DFT results

Q: What does rev-vdW-DF2 give for the Mo(CH3)Cl3* + H* → MoCl3* + CH4* step on the (111) surface of Mo (remark: this method missed its lab check; only an estimate, as no saddle converged; further bonds break past the saddle)?
A: The activation energy Ea (reference: reactants adsorbed separately) is 0.74 eV.

Task: estimate the optB88-vdW//rev-vdW-DF2 result for the reaction Ru(C2H5)Cp(CO)2* + O* → Ru(C2H4)Cp(CO)2* + OH* on Ru(10-11) (remark: the same calculation in rev-vdW-DF2 missed its lab check; the barrier may be far too high, as the path may not begin at the reactant's lowest pose; only an estimate, as no saddle converged; further bonds break past the saddle).
Answer: activation energy Ea (reference: reactants adsorbed separately) 1.24 eV